| Crystal | Case | Method | Remark | Dissociation energy at 0 K [eV] |
|---|---|---|---|---|
| gas-phase dissociation Nb(OMe)⁻ → Nb⁻ + OCH3 | - | ωB97M-V//ωB97X-D3(BJ) | not checked against measurements; an atom's spin-orbit lowering may be too small | 4.14 |
| reaction CH2I⁺(g) → CH2⁺(g) + I(g) | - | ωB97M-V//ωB97X-D3(BJ) | not checked against measurements | 4.66 |
| gas-phase bond cleavage in SeHI⁻ yielding SeH + I⁻ | - | ωB97M-V//ωB97X-D3(BJ) | not checked against measurements | 0.60 |
| the gas-phase dissociation Mo(C2Me2)(CO)4⁺ → Mo(C2Me2)(CO)3 + CO⁺ | C2Me2: 2-butyne | ωB97M-V//ωB97X-D3(BJ) | not checked against measurements | 8.73 |
| Bi⁻ + S dissociation channel of gas-phase BiS⁻ | - | ωB97M-V//ωB97X-D3(BJ) | not checked against measurements | 3.77 |
| reaction PtCl2(CO)2⁺(g) → PtCl(CO)2⁺(g) + Cl(g) | - | ωB97M-V//ωB97X-D3(BJ) | not checked against measurements | 2.04 |
| gas-phase dissociation Al(OMe)2⁺ → Al(OMe)⁺ + OCH3 | - | ωB97M-V//ωB97X-D3(BJ) | not checked against measurements | 4.60 |
| gas-phase dissociation CHF2CH2⁻ (in loosely held pieces) → CHF2 + CH2⁻ | parent molecule: 2,2-difluoroethyl radical | ωB97M-V//ωB97X-D3(BJ) | not checked against measurements | 5.65 |
| the gas-phase dissociation GaMe(OEt)⁺ → Ga(OEt)⁺ + CH3 | - | ωB97M-V//ωB97X-D3(BJ) | not checked against measurements | 3.24 |
| gas-phase dissociation SeHMe⁻ (in loosely held pieces) → SeMe + H⁻ | - | ωB97M-V//ωB97X-D3(BJ) | not checked against measurements; the ion is at best metastable | 1.87 |
| reaction AlClBr⁺(g) → AlBr⁺(g) + Cl(g) | - | ωB97M-V//ωB97X-D3(BJ) | not checked against measurements | 4.36 |
| gas-phase dissociation iPr⁻ → CMe2⁻ + H | parent molecule: isopropyl radical | ωB97M-V//ωB97X-D3(BJ) | not checked against measurements; more diffuse functions might bind the anion more; the ion is at best metastable | 3.82 |
| reaction RuH(PF3)2⁺(g) → Ru(PF3)2⁺(g) + H(g) | - | ωB97M-V//ωB97X-D3(BJ) | not checked against measurements | 2.80 |
| gas-phase dissociation GaMe3(NCMe)⁻ → GaMe2(NCMe) + CH3⁻ | NCMe: acetonitrile | ωB97M-V//ωB97X-D3(BJ) | not checked against measurements | 3.42 |
| the gas-phase dissociation NbS2⁺ → NbS + S⁺ | - | ωB97M-V//ωB97X-D3(BJ) | not checked against measurements | 7.35 |
| gas-phase dissociation TiCp2Cl2⁺ → TiCp2Cl⁺ + Cl | - | ωB97M-V//ωB97X-D3(BJ) | not checked against measurements | 1.62 |
| the gas-phase dissociation RuF2(CO)2⁺ → RuF2(CO) + CO⁺ | - | ωB97M-V//ωB97X-D3(BJ) | not checked against measurements | 6.39 |
| the gas-phase dissociation GeCl2(NEtMe)⁺ → GeCl2 + NEtMe⁺ (rearranged) | - | ωB97M-V//ωB97X-D3(BJ) | not checked against measurements; the ion is at best metastable | -0.98 |
| reaction CHF2CF2CH2F⁺(g) → CHF2CF2CHF(g) + H⁺(g) | parent molecule: 1,1,2,2,3-pentafluoropropane | ωB97M-V//ωB97X-D3(BJ) | not checked against measurements | 6.52 |
| the gas-phase dissociation W(C2H4)(CO)5⁺ → W(CO)5⁺ + C2H4 | - | ωB97M-V//ωB97X-D3(BJ) | not checked against measurements; far from the other functionals | 1.86 |
| gas-phase bond cleavage in SiCl2⁻ yielding SiCl + Cl⁻ | - | ωB97M-V//ωB97X-D3(BJ) | not checked against measurements | 2.03 |
| gas-phase dissociation SnMe3(O2CH)⁻ (rearranged) → SnMe3 + O2CH⁻ | - | ωB97M-V//ωB97X-D3(BJ) | not checked against measurements | 0.88 |
| the gas-phase dissociation IrO⁺ → Ir⁺ + O | - | ωB97M-V//ωB97X-D3(BJ) | not checked against measurements; a ground state's spin is unsure | 4.04 |
| gas-phase dissociation AlH2(NEtMe)⁻ → AlH2 + NEtMe⁻ | - | ωB97M-V//ωB97X-D3(BJ) | not checked against measurements; the ion is at best metastable | 3.36 |